Calculated properties

Calculations on LaCo12 in I4/mmm with PET-OMat-S (machine-learned potential) yield a formation energy of -0.01 eV per atom.

Calculations on NbMoRuCo in F-43m (-1.2% uniaxial strain along [111]) with SevenNet-0 (machine-learned potential) yield an energy relative to the unstrained cell of 1.076 meV/atom and a uniaxial stress, positive in tension of -1.953 GPa.

With PET-OMat-S+D3(BJ) (machine-learned potential), we obtain for monoclinic Cu2SiS3 (-1.5% biaxial strain in the (001) plane) a volume of 16.8 Å³ per atom.

Calculations on Sc6AsS4 in Cmcm with DFT (r2SCAN) yield a lowest optical phonon at the zone centre (negative if imaginary) of -61.11 cm⁻¹.

Calculations on Fe2PtAl3 in P4/mmm with DFT (LDA) (remark: doubtful: it includes the strain energy of another functional's geometry) yield a formation energy of -0.67 eV per atom.

Calculations on Sb3Al2N3P2 in Cm with PET-OMat-S (machine-learned potential) yield a lowest optical phonon at the zone centre (negative if imaginary) of 44.83 cm⁻¹.

With DFT (r2SCAN), we obtain for Ag2FeV3O10 in Pm a net magnetic moment of 0.31 μB per atom.

Calculations on In2GaAs3 in C2/m (at 3 GPa) with DFT (PBEsol) yield a volume of 20.8 Å³ per atom.